Calculated properties

We ran r2SCAN with semicore states on a Zn atom (bonded to 4 O at 1.97 to 2.04 Å) in amorphous phase of In-Ga-Zn-O with 2:2:1 cation stoichiometry (undefected host, quenched structure no. 5) (remark: such values missed their lab check; a learned potential made the glass) and found that its ⁶⁷Zn NQCC (C_Q) is -12.2 MHz.

We ran r2SCAN with HSE06 band edges on Mg replacing Al in monoclinic Al7 Ga1 N8 (space group Cm) (chemically ordered alloy, 2a site, 4 N neighbors, mean bond length 1.90 Å) (remark: a further charge may be stable; this method missed its lab check) and found that its maximum stable charge state, q_max is 0.00 e and its lowest stable net charge is -1 e.

When a near-interface As dangling-bond trap with Al, Ga and In back bonds (one of each) for Al2O3 on As-terminated In0.5Ga0.5As(001) (1.1 Å into the In0.5Ga0.5As from interface 1, the upper As-terminated (001) face of In0.5Ga0.5As against Al2O3, total charge 0, reaction: As-H → bare As + H in a nearby bond) is calculated with HSE06 hybrid DFT (remark: one path at one site in one model; the bonds that change differ from those named; not checked against measurements), the ΔE‡ (forward) is 1.31 eV, the activation energy for the reverse reaction, Ea,r is 0.48 eV and the energy difference between final and initial states, E_f − Ei is 0.83 eV.

When tetragonal Cd1 Zr2 (space group I4/mmm) (structure optimized with r2SCAN) is calculated with LAK + Boltzmann transport with a constant mean free path (remark: the same calculation in r2SCAN missed its lab check), the nH(295 K) from the magnitude of the mean Hall coefficient is 1.93 ×10²² cm⁻³ and the Hall mobility μH at 295 K per nanometer of mean free path is 2.36 cm2/V·s.

We ran PBE0-D3(BJ)//ωB97X-D3(BJ) on the gas-phase dissociative ionization e⁻ + TaOI2 → TaI2 + O⁺ + 2 e⁻ (remark: not checked against measurements; a ground state's spin is unsure) and found that its thermodynamic threshold energy at 0 K is 21.78 eV.

We ran HSE06 on r2SCAN+rVV10 geometries on Hf0.5Zr0.5O2:(Nb,N) in the polar Pca2₁ phase, 6.25% cation-site Nb and 3.12% anion-site N (fully relaxed, one Hf15Zr15Nb2O62N2 SQS, lowest unconstrained polarization switching pathway found for 32 f.u.) (remark: not checked against measurements) and found that its polarization switching barrier is 47.3 meV per formula unit.

When the Ge-N pair (Ge_In–N_O) in cubic indium oxide (charge +1, spin 1/2, on the In site with 6 O at a mean 2.18 Å, about C1 symmetry, nucleus: In with 5 O at 2.13 to 2.32 Å and 1 N at 2.25 Å, 2.25 Å from the atom with the most spin) is calculated with PBEsol on HSE06 geometries (remark: this charge is never the stable one; the isotropic part lacks core polarization), the A_iso(¹¹⁵In) is -144 MHz and the axial hyperfine parameter b for indium-115 (with A∥ = a + 2b) is -2.61 MHz.

We ran HSE06 hybrid DFT on vanadium replacing Hf in m-hafnium oxide (total spin moment of 1 μB in the 0 charge state and 2 μB in the -1 charge state) (remark: the host also self-traps holes; from an extrapolated curve; such barriers missed their lab check, and real ones can be far lower) and found that its classical hole capture barrier at charge -1 from the configuration coordinate diagram is 0.64 eV.

We ran r2SCAN+rVV10 on initially clean m-ZrO2(-111) with substitutional S_O at an areal density of 0.8 nm⁻² (1.33 nm² supercell) (remark: from a provisional projection) and found that its average Zr-O back-bond ICOHP before surface modification (bonds that stay intact, surface Zr that receives 1 added S) is -4.44 eV and its bond-averaged ICOHP for intact back bonds from surface Zr with 1 added S to neighboring O, after modification is -4.51 eV.

We ran detailed balance with unit sticking on optB88-vdW//rev-vdW-DF2 on TiF4 adsorbed on Al-terminated Al3Ti(110) (remark: the same calculation in rev-vdW-DF2 missed its lab check on binding energies) and found that its log10 k_des (s⁻¹) at 200 °C is -8.1, its log10 k_des (s⁻¹) at 300 °C is -3.7 and its log10 k_des (s⁻¹) at 400 °C is -0.6.

When subsurface H_i in Cu(110) (1.8 × 10¹⁴ H atoms/cm², most stable position down to a depth of 2.15 Å) is calculated with rev-vdW-DF2 (remark: this method missed its lab check on pure metals), the dissolution energy of hydrogen (reference: 0.5 H2 gas, negative means exothermic) is 0.45 eV and the relative energy vs. surface H is 0.53 eV.

We ran LAK on rock-salt YP (space group Fm-3m) (r2SCAN structure) (remark: its Fermi surface is small, so slight doping could change this greatly) and found that its vF (Fermi-surface average) is 4.74 ×10⁵ m/s.

We ran transition-state theory on HSE06-D3(BJ)//r2SCAN+rVV10 on the etch step (*Si)SiF3 → *SiF + SiF2(g) (SiF2 leaving; once the site has reacted with 2 F2; Ge in place of one of the site's Si neighbours) on (2×1)-reconstructed Si(100) carrying one F on every dimer atom (1.18 nm² supercell) (remark: r2SCAN+rVV10 missed its lab check on barriers; the products lie above the transition state) and found that its log10 of the rate constant for crossing the barrier (in s⁻¹) at 25 °C is -25.3, its log10 of the rate constant for crossing the barrier (in s⁻¹) at 250 °C is -8.8 and its log10 of the rate constant for crossing the barrier (in s⁻¹) at 600 °C is 0.0.

When the reaction Ru(cymene)(chd) → C16H21Ru* + H* (by C-H scission; Ru(cymene)(chd) = (1,3-cyclohexadiene)(p-cymene)ruthenium) on clean Ru(0001) surface (surface cell area 1.01 nm²) is calculated with rev-vdW-DF2//r2SCAN+rVV10 (remark: r2SCAN+rVV10 missed its lab check on barriers; a higher saddle may lie on the way; crowded by its periodic images; the adsorbed molecule has a nearly broken bond), the surface reaction barrier starting from the adsorbed state is 0.91 eV.

When the gas-phase reaction RuOF → RuF + O is calculated with PBE0-D3(BJ) (remark: not checked against measurements; a ground state's spin is unsure; spin-orbit coupling is treated only roughly), the 298 K enthalpy of reaction is 492.0 kJ/mol and the reaction entropy ΔS at T = 298 K and p = 1 bar is 121 J/(mol K).

We ran rev-vdW-DF2 on an ordered monolayer of the phosphonic acid C18H39O3P (R-PO(OH)2 → RPO3H* + ½ H2, R = octadecyl) on bare Mo(110) surface (molecules packed at 3.58 per nm², 1 to a cell) (remark: this kind of calculation missed its lab check; such changes were mostly too negative) and found that its work function change upon coating is -1.86 eV.